BaCaSr2Zn2Bi4 (Cm) by DFT-PBEsol => energy of mixing from BaSrZnBi2 and CaSrZnBi2 in the Cmc21 structure 2.954 meV/atom